With MACE-MPA-0 (machine-learned potential), we obtain for the (100) face of Cs2N3Br in P4/mbm, tetragonal (film 9.4 angstroms in thickness) a surface energy of 0.17 J/m2.